DFT results

YPt2Sn in Fm-3m | DFT-r2SCAN | calculated density: 12.75 g/cm³ | formation energy with respect to competing phases: 160 meV atom⁻¹ | atomisation energy per atom: 5.61 eV/atom | DOS(E_F): 0.45 per eV per atom
ScLuLi2O4 in P2/c, No. 13 | an optimally tuned hybrid (PBE-based, with a spin-orbit correction) | calculated energy difference ΔE_g between the smallest direct and fundamental band gaps using the optimally tuned (OT) hybrid: 0.00 eV
LiNa3Ge2O6 in P1, No. 1 | DFT-r2SCAN | formation energy per atom: -2.0 eV/atom
Ta2Fe3Co in P63/mmc | DFT-PBE | maximum local magnetic moment: 1.39 Bohr magnetons | magnetic polarization J: 0.00 T | abs(P(E_F)): 0.0 % | energy advantage of parallel spin alignment over the best alternative arrangement: -8 meV per magnetic atom
BeCu2SiTe4 in I-42m, No. 121 | r2SCAN+rVV10 | formation energy per atom: -0.2 eV/atom
lanthanum sulfobromide in P21/c, No. 14 | vdW-DF3-opt2 | calculated density: 4.79 g/cm³ | formation energy with respect to competing phases: 4 meV atom⁻¹; vs lab value: LaSBr (CeSI type, orthorhombic, Pbca): density = 4.72 g/cm³ (X-ray density)
Ru2P2O7 in P-31m, No. 162 | DFT-r2SCAN | formation energy per atom: -1.5 eV/atom
Ba(OH)F·H2O in Pm, No. 6, no spin | r2SCAN+rVV10 | V/N: 10 Å³ per atom
CaPt4B4 in P42/n | DFT-r2SCAN | formation energy per atom: -0.4 eV/atom
nickel(III) fluoride in R-3, No. 148 | DFT-HSE06 | calculated minimum direct band gap: 3.00 eV | calculated density: 4.29 g/cm³
skutterudite Ru4LaAs12 | DFT-r2SCAN | calculated density: 7.67 g/cm³ | formation energy with respect to competing phases: -20 meV atom⁻¹ | atomisation energy per atom: 4.30 eV/atom | DOS(E_F): 0.40 per eV per atom
V4TiO6 in P-31m, No. 162 | r2SCAN+U | maximum local magnetic moment: 2.11 Bohr magnetons | magnetic polarization J: 0.00 T
FeAgF5 in C2/c, No. 15 | r2SCAN+rVV10 | calculated band gap: 1.1 eV
RbF·2H2O in P4mm, No. 99 | r2SCAN+rVV10 | net magnetization: 0.0 Bohr magnetons per atom
VTiLa2O6 in R-3, No. 148 | r2SCAN+U | net magnetization: 0.0 Bohr magnetons per atom
AuMgEu in Pnma, No. 62 | DFT-PBE | net magnetization: 0.0 Bohr magnetons per atom